formula & case & method & remark & adsorption energy of the intact molecule, negative when bound [eV] \\
\hline
Mo(110) with a (2×1) overlayer of 0.5 ML O in threefold hollow sites & (dimethylamino)trimethylsilane adsorbed, lateral cell area: 1.12 nm² & rev-vdW-DF2//r2SCAN+rVV10 & not checked against measurements & -0.72 \\